DFT results

When the reaction O-H* + O-Ti(OH)3* → (O)2Ti(OH)2* + H2O (condensation; following O-H* + TiCl4 → O-TiCl3* + HCl and then O-TiCl3* + H2O → O-TiCl2(OH)* + HCl and then O-TiCl2(OH)* + H2O → O-TiCl(OH)2* + HCl and then O-TiCl(OH)2* + H2O → O-Ti(OH)3* + HCl; the grafted Ti is bonded to one O and two OH of the surface) on hydroxylated α-Al<sub>2</sub>O<sub>3</sub>(0001) with 15.3 bridging OH per nm² (1.37 nm² surface cell) is calculated with r2SCAN+rVV10 (remark: charges from the smooth valence density), the net Bader charge of the reacting H at the TS is 0.63 e and the net Bader charge of the reacting Ti at the TS is 2.31 e. We ran r2SCAN+rVV10 on the reaction O-H* + Zr(NMe2)4 → O-Zr(NMe2)3* + HNMe2 (first ligand exchange) on hydroxylated m-HfO<sub>2</sub>(-111) (2.3 terminal OH, 2.3 bridging OH and 2.3 H<sub>2</sub>O per nm²) (surface cell area 1.31 nm²) (remark: other bonds change too) and found that its Bader charge on the reacting H atom in the transition state is 0.58 e, its Bader charge on the reacting Zr atom in the transition state is 2.45 e and its Bader charge on the reacting N atom in the transition state is -1.24 e. We ran r2SCAN+rVV10 on the etch step *OH + *OH → *O + H2O(g) (H2O forming from OH and a neighbouring OH; once the site has reacted with 2 HF) on bare wurtzite ZnO(10-10) (1.34 nm² cell) (remark: charges from the smooth valence density) and found that its Bader charge on the reacting H in the TS is 0.62 e.